r2SCAN on r2SCAN+rVV10 geometries gives intact adsorbed HBr on bare (10-10) β-Si3N4 (adsorbate coverage of 0.76 per nm²) (remark: at best metastable, as a reacted form is lower) a shift of the vacuum level by the adsorbate (relative to the adsorbate-free surface) of -0.69 eV.

rev-vdW-DF2 predicts that SiH2I2 adsorbed on Si-terminated TaSi2(10-12) with 11.8 × 10¹⁴ atoms/cm² of predeposited Si (slab area 1.53 × 10⁻¹⁴ cm² per cell) has a I-Si bond length within the adsorbate of 2.47 Å and a Si-H bond length within the adsorbate of 1.49 Å.

r2SCAN on HSE06 geometries predicts that the oxygen-hafnium pair (O_i–Hf_Si) in quartz (silicon(IV) oxide) (space group P3221) (charge +2, spin 1, about C1 symmetry, nucleus: O with 2 Si at 1.61 to 1.62 Å, 2.57 Å from the atom with the most spin) (remark: in a test radical the isotropic part was over 25% off the all-electron value) has an isotropic ¹⁷O hyperfine coupling a of -2.83 MHz and an axial ¹⁷O hyperfine coupling b (A∥ = a + 2b) of -2.04 MHz.

DFT (PBEsol) predicts that interstitial B at the Σ5 (310)[001] symmetric tilt grain boundary in CsCl-type NiAl (one B per 0.52 nm² of grain boundary, 0 K tensile test along the boundary normal without Poisson contraction, 112-site bicrystal, smallest width 5.7 Å, boundary separation 13 Å, strain referenced to the pristine bicrystal length, tensile positive) has a normal stress (at 0% strain) of -2.0 GPa, a normal stress (at 3% strain) of 4.7 GPa, a normal stress (at 6% strain) of 10.2 GPa, a normal stress (at 9% strain) of 14.7 GPa, a normal stress (at 12% strain) of 18.3 GPa and a normal stress (at 15% strain) of 20.9 GPa.

ωB97M-V/SMD//B3LYP-D4 with 12 explicit outer waters plus a DLPNO-CCSD(T) correction found without them gives the 1:1 reaction of aqueous [MoO4]²⁻ with dissolved C6H6O yielding [MoO3(C6H5O)(OH)]²⁻ (ligand, in any protonation state: phenolate) (remark: not checked against measurements, and ωB97M-V/SMD's mean absolute error on binding constants is 2.5 log units) a log10 of the equilibrium constant at 25 °C of -4.0.

HSE06 hybrid DFT predicts that the hydrogen-titanium pair (H_i–Ti_Mg) in magnesium monoxide (global-minimum configuration found for each charge state) (remark: the supercell may bias an open shell's anisotropy; not checked against measurements) has a transition level above the valence band top at a hydrostatic volume change of -1.5% (0/-1) of 5.653 eV, a transition level above the valence band top at a hydrostatic volume change of +1.5% (0/-1) of 5.501 eV, a transition level above the valence band top at -2% biaxial strain in the (001) plane in the most favourable orientation (0/-1) of 5.679 eV, a transition level above the valence band top at +2% biaxial strain in the (001) plane in the most favourable orientation (0/-1) of 5.417 eV, a transition level above the valence band top at -1% strain under uniaxial stress along [110] in the most favourable orientation (0/-1) of 5.580 eV and a transition level above the valence band top at +1% strain under uniaxial stress along [110] in the most favourable orientation (0/-1) of 5.509 eV.

r2SCAN on HSE06 geometries predicts that the vacancy-hafnium pair (VO–HfAl) in sapphire (aluminum(III) oxide) (charge 0, spin 1/2, about C1 symmetry, nucleus: Hf with 5 O at 2.02 to 2.34 Å, part of the defect and with the most spin) (remark: hardly checked against measurements for such a metal; the orbital term is left out, and may be large; the isotropic part lacks core polarization) has an isotropic ¹⁷⁷Hf hyperfine coupling a of 36.6 MHz and an axial ¹⁷⁷Hf hyperfine coupling b (A∥ = a + 2b) of -17.0 MHz.

RPBE on r2SCAN+rVV10 geometries gives the TaN/o-Hf0.5Zr0.5O2/TaN stack in short circuit ((001)-oriented Pca2_1 film, Ta-terminated (111) electrodes) (film: 8 cation layers of ordered alloy, electrodes: rock-salt TaN strained to film, model: abrupt and single-domain, P reference: cubic fluorite, top interface: 1/2 O added per outermost cation, P direction: away from top) (remark: not checked against measurements; an electrode reconstructed; an electrode reconstructed in the reference capacitor; includes any change in the interface's reconstruction) an energy change from the stoichiometric interface (relative to O2 at 0 K, uncorrected) of -4.53 eV per O added.

DD-PBE0 on HSE06 geometries predicts that the magnesium-boron pair (MgAl–BAl) in aluminium nitride (charge 0, spin 1/2, about Cs symmetry, nucleus: Al with 4 N at 1.89 to 1.90 Å, 4.6 Å from the atom with the most spin, mean of 2 alike) (remark: the isotropic part lacks core polarization) has an isotropic ²⁷Al hyperfine coupling a of 3.68 MHz and an axial ²⁷Al hyperfine coupling b (A∥ = a + 2b) of 1.13 MHz.

rev-vdW-DF2 gives F absorbed interstitially just under the Sc-terminated ScSi(010) surface (axes c < a < b, the most weakly bound atom of an adsorbed layer of 5.2 F atoms/nm² (3 per cell), with the others left on the surface, most stable site 2.15 to 4.3 Å deep) a height of F above the clean surface's top atoms of -3.55 Å, a distance from F to the nearest Sc of 2.19 Å, a distance from F to the nearest Si of 2.61 Å, a distance from F to the nearest other F of the layer of 5.62 Å and a Bader charge of F of -0.88 e.

HSE06 ΔSCF predicts that an In atom (bonded to 1 N at 2.07 Å and 4 O at 2.12 to 2.21 Å; bonded to the added N; 1.2 Å into the amorphous InGaZnO4 from the interface) at an O vacancy with 2 N in place of 2 O beside it (charge 0; 2.6 Å into the amorphous InGaZnO4 from the interface) in a stack of a-SiO2/a-InGaZnO4 stack (model 2) (remark: atoms' shifts narrowly missed their lab check; one small model of the interface; includes a wider rearrangement of the stack; atoms move off their sites) has a core-level In 3d binding-energy shift (relative to the same atom without the defect) of -0.35 eV.

PBEsol ΔSCF on r2SCAN+rVV10 geometries predicts that a surface Si atom (bonded to 2 Si and 4 Ti, and to Se of the adsorbate; level with the adsorbate-free surface's top heavy atom) beside reacted H2Se (split into HSe (on Si and Ti) and H (on Si and Ti)) on clean C54-TiSi2(001) (adsorbate coverage of 0.64 per nm²) (remark: its lab check passed, but had no case like this; the thin slab distorts; the surface is metastable, as it has a lower form; other products may be lower) has a core-level Si 2p3/2 binding energy (from the Fermi level, calibrated to one measured line) of 99.73 eV and a core-level Si 2p3/2 binding-energy shift (relative to the substrate's own line) of 0.57 eV.